Calculated properties

GGA-PBEsol run on Cu (Fm-3m), tin impurity atom on the (100) facet, unreconstructed, with the step along [011], on the vicinal (9 -1 1) surface with terraces 11.4 Å wide, one Sn per 7.6 Å of step, with Sn in place of a top-layer Cu atom at the step's foot finished: vertical distance above the unrelaxed step edge = -1.15 Å, Δx from the unrelaxed step edge (+x towards the lower terrace) = 1.65 Å, minimum Sn-Cu distance = 2.49 Å
GGA-PBEsol run on Mo (Im-3m), N atom adsorption on the (110) surface, unreconstructed, with the step along [1-11], on the vicinal (5 4 -1) surface with terraces 11.5 Å wide, one N per 8.1 Å of step, with N at the step, bonded to 2 Mo of the terrace and 1 Mo of the step's foot finished: vertical distance above the unrelaxed step edge = -1.12 Å, Δx from the unrelaxed step edge (+x towards the lower terrace) = 3.06 Å, minimum N-Mo distance = 1.94 Å
GGA-PBEsol run on Pd (Fm-3m), indium impurity atom on the (111) facet, unreconstructed, with the A step (close-packed, with a square microfacet), on the vicinal (557) surface with terraces 13.4 Å wide, one In per 8.2 Å of step, with In attached to the step as an adatom finished: vertical distance above the unrelaxed step edge = -0.03 Å, Δx from the unrelaxed step edge (+x towards the lower terrace) = 2.26 Å, minimum In-Pd distance = 2.68 Å
GGA-PBEsol run on Ru (P6_3/mmc), gold impurity atom on the (0001) facet, unreconstructed, with the B step (close-packed, with a triangular microfacet), on the vicinal (01-19) surface with terraces 10.5 Å wide on average, between A and B steps in turn, one Au per 8.1 Å of step, with Au in place of a step-edge Ru atom finished: vertical distance above the unrelaxed step edge = 0.12 Å, Δx from the unrelaxed step edge (+x towards the lower terrace) = 0.00 Å, minimum Au-Ru distance = 2.75 Å
GGA-PBEsol run on Ag (Fm-3m), S atom adsorption on the (111) surface, unreconstructed, with the A step (close-packed, with a square microfacet), on the vicinal (557) surface with terraces 14.1 Å wide, one S per 8.6 Å of step, with S at the step, in an hcp hollow, bonded to 1 Ag of the step's foot and 2 Ag of the terrace finished: vertical distance above the unrelaxed step edge = -0.55 Å, Δx from the unrelaxed step edge (+x towards the lower terrace) = 3.29 Å, minimum S-Ag distance = 2.43 Å
GGA-PBEsol run on Ni (Fm-3m), cadmium impurity atom on the (100) facet, unreconstructed, with the step along [011], on the vicinal (9 -1 1) surface with terraces 11.0 Å wide, one Cd per 7.3 Å of step, with Cd in place of a step-edge Ni atom finished: vertical distance above the unrelaxed step edge = 0.39 Å, Δx from the unrelaxed step edge (+x towards the lower terrace) = 0.10 Å, minimum Cd-Ni distance = 2.57 Å
GGA-PBEsol run on Pt (Fm-3m), adsorbed atomic O on the (111) surface, unreconstructed, with the B step (close-packed, with a triangular microfacet), on the vicinal (332) surface with terraces 12.8 Å wide, one O per 8.3 Å of step, with O at the step, bonded to 2 Pt of the step's edge finished: vertical distance above the unrelaxed step edge = 1.11 Å, Δx from the unrelaxed step edge (+x towards the lower terrace) = 0.44 Å, minimum O-Pt distance = 1.92 Å